Computed values

With r²SCAN+U, we obtain for a (10-14)-oriented rhombohedral NiSnF<sub>6</sub> surface (space group R-3, No. 148) (terminated by a half layer of F, with a half layer of F and NiSnF<sub>2</sub> beneath) a sphere-integrated magnetic moment of the topmost nickel atoms of 1.70 μ_B.
With r²SCAN, we obtain for the (100) surface of MnIr8 (space group I4/mmm) (ending in half a plane of MnIr2 over 3 Ir) a sphere-integrated magnetic moment of the topmost manganese atoms of 4.07 μ_B and a sphere-integrated magnetic moment of the topmost iridium atoms of 0.24 μ_B.
Calculations on the (301) surface of Co8Ge (space group I4/mmm) (ending in Co8Ge over Co8Ge) with r²SCAN yield a sphere-integrated magnetic moment of the topmost cobalt atoms of 1.95 μ_B.
Calculations on a (20-1)-oriented monoclinic KGdPdO<sub>3</sub> surface (space group C2/m, No. 12) (O-terminated, with K beneath) with r²SCAN yield a sphere-integrated magnetic moment of the topmost gadolinium atoms of 6.83 μ_B.
With r²SCAN, we obtain for a (001)-oriented monoclinic Sc<sub>8</sub>CoCu<sub>2</sub> surface (space group C2/m, No. 12) (Sc-terminated, with Sc and Cu beneath) a sphere-integrated magnetic moment of the topmost cobalt atoms of 0.99 μ_B.
Calculations on a (010)-oriented orthorhombic Ba<sub>2</sub>MnScS<sub>5</sub> surface (space group Cmc2<sub>1</sub>, No. 36) (S-terminated, with S and Mn beneath) with r²SCAN+rVV10 yield a sphere-integrated magnetic moment of the topmost manganese atoms of 3.12 μ_B.
Calculations on a (118)-oriented tetragonal Sr<sub>2</sub>Cr<sub>3</sub>As<sub>2</sub>O<sub>2</sub> surface (space group I4/mmm, No. 139) (terminated by a half layer of Cr, with Sr beneath) with r²SCAN yield a sphere-integrated magnetic moment of the topmost chromium atoms of 2.89 μ_B.
With r²SCAN, we obtain for the (101) surface of Ba2Cu3O4Cl2 (space group I4/mmm) (ending in half a plane of Cu over Ba) a sphere-integrated magnetic moment of the topmost copper atoms of 0.05 μ_B.